Computed values

When Ti2RuFe2IrZnGa in I212121 is calculated with PBEsol+DMFT, the calculated band-gap energy is 0.00 eV.